Calculated properties

Task: estimate the rev-vdW-DF2 result for ordered Hg0.5Cd0.5Te (space group No. 46).
Answer: energy relative to the P-4m2 order -0.436 meV/atom

Q: What does PET-OMAD-S (machine-learned potential) give for PbSiGe2 (space group P-4m2) (P222 order)?
A: The energy relative to the P-4m2 order is -0.254 meV/atom.

Task: estimate the GFN1-xTB (tight binding) result for ordered In0.5Al0.5P (space group No. 46).
Answer: energy relative to the P-4m2 order 0.850 meV/atom

Task: estimate the GGA-PBE result for ordered Al0.5Ga0.5P0.5As0.5 (space group No. 24) (remark: doubtful: it includes the strain energy of another functional's geometry).
Answer: energy relative to the P-4m2 order 0.651 meV/atom